Calculated properties

| Crystal | Symmetry | Theory | R at λ = 450 nm [%] | R at λ = 550 nm [%] | R at λ = 633 nm [%] | R at λ = 650 nm [%] |
|---|---|---|---|---|---|---|
| Nb3STe | #11 | DFT (r2SCAN) | 52 | 50 | 50 | 50 |
| Au5BiZn | #123 | DFT (r2SCAN) | 66 | 70 | 77 | 78 |
| Ir3NiZn4 | #139 | DFT (r2SCAN) | 50 | 52 | 54 | 55 |
| Ag2RhY | #123 | DFT (r2SCAN) | 54 | 57 | 61 | 62 |